melt-quenched amorphous InGaZnO4 (quench rate 270 K/ps), O atom (bonded to 2 In and 1 Zn; 2.89 Å from the defect) at interstitial H (charge -1; as H on metal; nearest metals In at 1.8 Å, In at 2.8 Å, Zn at 3.1 Å, Ga at 3.1 Å and Zn at 3.3 Å) | DFT-r2SCAN (remark: such values missed their lab check; a learned potential made the glass; usually not the lowest form at this charge) | quadrupole coupling C_Q of ¹⁷O 4.52 MHz | field-gradient asymmetry η 0.50